First-principles data

* Nb6RhGa (space group Pm-3): BLYP calculated energy gap 0.00 eV
* YInF6 (space group Fm-3m): r²SCAN calculated energy gap 6.89 eV